We ran harmonic transition-state theory on rev-vdW-DF2 on the elementary step SiI* → I* + Si* on the Ni-terminated (100) surface of δ-phase Ni₂Si in the b < a < c axis setting (remark: this method missed its lab check on barriers; a bond is so stretched that an adsorbate may be little more than its pieces) and found that its log10 of the forward rate constant in s⁻¹ (200 °C) is 10.4, its log10 of the forward rate constant in s⁻¹ (300 °C) is 10.7 and its log10 of the forward rate constant in s⁻¹ (400 °C) is 10.9.
We ran harmonic transition-state theory on rev-vdW-DF2 on the reaction CNH2* → CNH* + H* on Ni/Si-terminated NiSi(010) (axes b < a < c) (remark: this method missed its lab check on barriers) and found that its log10 of the forward rate constant in s⁻¹ (200 °C) is 3.6, its log10 of the forward rate constant in s⁻¹ (300 °C) is 5.3, its log10 of the forward rate constant in s⁻¹ (400 °C) is 6.5 and its log10 of the backward rate constant in s⁻¹ (300 °C, per site at unit coverages) is 5.3.
When SiClCH₃(ads) → SiCH₃(ads) + Cl(ads) on Si-terminated PtSi(011) (axes b < a < c) is calculated with harmonic transition-state theory on rev-vdW-DF2 (remark: this method missed its lab check on barriers), the log10 of the forward rate constant in s⁻¹ (200 °C) is 9.2, the log10 of the forward rate constant in s⁻¹ (300 °C) is 9.8, the log10 of the forward rate constant in s⁻¹ (400 °C) is 10.2 and the log10 of the backward rate constant in s⁻¹ (300 °C, per site at unit coverages) is 5.9.
When the reaction Rh(acac)3* → Rh(CH3C(O)CHC(CH2)O)(acac)2* + H* on Rh(111) precovered with 23.5 B per nm² (1.57 nm² cell, acac: acetylacetonate) is calculated with harmonic transition-state theory on optB88-vdW//rev-vdW-DF2 (remark: the same calculation in rev-vdW-DF2 missed its lab check on clean surfaces' barriers; the surface itself rearranges; the layer has a lower arrangement that the search missed; the search may have missed a lower arrangement of the layer), the log10 of the forward rate constant in s⁻¹ (200 °C) is 4.5, the log10 of the forward rate constant in s⁻¹ (300 °C) is 5.9 and the log10 of the forward rate constant in s⁻¹ (400 °C) is 6.9.
When the reaction CH₃CH₂OH* + F* → CH₃CH₂O* + HF* on Mo(110) precovered with 10.7 F per nm² (surface cell area 1.12 nm²) is calculated with harmonic transition-state theory on r2SCAN+rVV10//rev-vdW-DF2 (remark: the same calculation in rev-vdW-DF2 missed its lab check on clean surfaces' barriers; the layer rearranges into a higher form than its reference, and a lower one may exist; the layer has a lower arrangement that the search missed), the log10 of the forward rate constant in s⁻¹ (200 °C, per site at unit coverages) is 5.4, the log10 of the forward rate constant in s⁻¹ (300 °C, per site at unit coverages) is 6.9 and the log10 of the forward rate constant in s⁻¹ (400 °C, per site at unit coverages) is 8.0.
We ran harmonic transition-state theory on RPBE//rev-vdW-DF2 on CH₃NC(CH₃)NCH* dissociation to CH₃NC(CH₃)NC* + H* at the (111) surface of iridium and found that its log10 of the forward rate constant in s⁻¹ (200 °C) is 6.1, its log10 of the forward rate constant in s⁻¹ (300 °C) is 7.4, its log10 of the forward rate constant in s⁻¹ (400 °C) is 8.2 and its log10 of the backward rate constant in s⁻¹ (300 °C, per site at unit coverages) is 3.6.
When the reaction Ti(CH3CH(CH3)O)4(NH)* → Ti(CH3CH(CH3)OH)(CH3CH(CH3)O)3N* on N/Ti-terminated TiN(100) is calculated with harmonic transition-state theory on r2SCAN+rVV10//rev-vdW-DF2 (remark: the same calculation in rev-vdW-DF2 missed its lab check on barriers), the log10 of the forward rate constant in s⁻¹ (200 °C) is -2.4, the log10 of the forward rate constant in s⁻¹ (300 °C) is 0.2, the log10 of the forward rate constant in s⁻¹ (400 °C) is 2.0 and the log10 of the backward rate constant in s⁻¹ (300 °C) is 12.1.
We ran harmonic transition-state theory on r2SCAN+rVV10//rev-vdW-DF2 on SiF₃CH₃* → SiF₂CH₃* + F* on the Si-terminated TaSi₂(101̄2) surface (remark: the same calculation in rev-vdW-DF2 missed its lab check on barriers) and found that its log10 of the forward rate constant in s⁻¹ (200 °C) is 2.8, its log10 of the forward rate constant in s⁻¹ (300 °C) is 4.4, its log10 of the forward rate constant in s⁻¹ (400 °C) is 5.5, its log10 of the backward rate constant in s⁻¹ (300 °C, per site at unit coverages) is 5.1 and its log10 of the reaction probability per collision from the gas (300 °C) is -8.4.
We ran harmonic transition-state theory on optB88-vdW//rev-vdW-DF2 on the reaction Ta((CH3)3CNH)(NH)* → Ta((CH3)3CNH2)N* on N-terminated ε-TaN(10-11) (remark: the same calculation in rev-vdW-DF2 missed its lab check on barriers) and found that its log10 of the forward rate constant in s⁻¹ (200 °C) is -5.7, its log10 of the forward rate constant in s⁻¹ (300 °C) is -2.4, its log10 of the forward rate constant in s⁻¹ (400 °C) is -0.1 and its log10 of the backward rate constant in s⁻¹ (300 °C) is 2.2.
When the reaction Ti(CH3CH(CH3)O)3* → Ti(CH3CH(CH3)O)2* + CH3CH(CH3)O* on Si-terminated C54-TiSi2(111) is calculated with harmonic transition-state theory on optB88-vdW//rev-vdW-DF2 (remark: the same calculation in rev-vdW-DF2 missed its lab check on barriers; no saddle was found on the path), the log10 of the forward rate constant in s⁻¹ (200 °C) is 2.3, the log10 of the forward rate constant in s⁻¹ (300 °C) is 4.1, the log10 of the forward rate constant in s⁻¹ (400 °C) is 5.3 and the log10 of the backward rate constant in s⁻¹ (300 °C, per site at unit coverages) is 9.1.
When H atom transfer from adsorbed W(CH₃)₂ to the Si-terminated (112) surface of tetragonal WSi₂, leaving W(CH₂)(CH₃)* is calculated with harmonic transition-state theory on r2SCAN+rVV10//rev-vdW-DF2 (remark: the same calculation in rev-vdW-DF2 missed its lab check on barriers; the barrier may be too low, as DFT didn't follow the whole path), the log10 of the forward rate constant in s⁻¹ (200 °C) is 6.2, the log10 of the forward rate constant in s⁻¹ (300 °C) is 7.4, the log10 of the forward rate constant in s⁻¹ (400 °C) is 8.2 and the log10 of the backward rate constant in s⁻¹ (300 °C, per site at unit coverages) is 3.5.
When CNH₂* dissociation into NH₂* and C* on Ru(0001) is calculated with harmonic transition-state theory on RPBE//rev-vdW-DF2, the log10 of the forward rate constant in s⁻¹ (200 °C) is -0.3, the log10 of the forward rate constant in s⁻¹ (300 °C) is 2.2, the log10 of the forward rate constant in s⁻¹ (400 °C) is 3.9 and the log10 of the backward rate constant in s⁻¹ (300 °C, per site at unit coverages) is 1.4.
When the reaction Al(N(CH3)2)* → Al* + N(CH3)2* on Al/Ni-terminated NiAl(110) precovered with 6.4 O per nm² (surface cell area 0.94 nm²) is calculated with harmonic transition-state theory on optB88-vdW//rev-vdW-DF2 (remark: the same calculation in rev-vdW-DF2 missed its lab check on clean surfaces' barriers; the surface itself rearranges; the search may have missed a lower arrangement of the layer), the log10 of the forward rate constant in s⁻¹ (200 °C) is -2.4, the log10 of the forward rate constant in s⁻¹ (300 °C) is 0.1, the log10 of the forward rate constant in s⁻¹ (400 °C) is 1.9 and the log10 of the backward rate constant in s⁻¹ (300 °C, per site at unit coverages) is 7.3.
When the reaction Cu(iPr-amd)* → Cu(CH3CH(CH3)NC(CH3)NC(CH3)CH3)* + H* on Cu(111) (iPr-amd: N,N'-diisopropylacetamidinate) is calculated with harmonic transition-state theory on rev-vdW-DF2 (remark: this method missed its lab check on barriers), the log10 of the forward rate constant in s⁻¹ (200 °C) is 6.9, the log10 of the forward rate constant in s⁻¹ (300 °C) is 8.0, the log10 of the forward rate constant in s⁻¹ (400 °C) is 8.9, the log10 of the backward rate constant in s⁻¹ (300 °C, per site at unit coverages) is 5.1 and the log10 of the reaction probability per collision from the gas (300 °C) is 0.0.
When the reaction ScHCp2* → ScCp2* + H* on Al/Sc-terminated Al3Sc(111) is calculated with harmonic transition-state theory on r2SCAN+rVV10//rev-vdW-DF2 (remark: the same calculation in rev-vdW-DF2 missed its lab check on barriers), the log10 of the forward rate constant in s⁻¹ (200 °C) is 11.7, the log10 of the forward rate constant in s⁻¹ (300 °C) is 12.0, the log10 of the forward rate constant in s⁻¹ (400 °C) is 12.2 and the log10 of the backward rate constant in s⁻¹ (300 °C, per site at unit coverages) is 11.3.
When the reaction AlFI* → AlF* + I* on Al/Co-terminated CoAl(110) is calculated with harmonic transition-state theory on r2SCAN+rVV10//rev-vdW-DF2 (remark: the same calculation in rev-vdW-DF2 missed its lab check on barriers; a bond is so stretched that an adsorbate may be little more than its pieces; the slab's lower magnetic state isn't used), the log10 of the forward rate constant in s⁻¹ (200 °C) is 10.3, the log10 of the forward rate constant in s⁻¹ (300 °C) is 10.8 and the log10 of the forward rate constant in s⁻¹ (400 °C) is 11.1.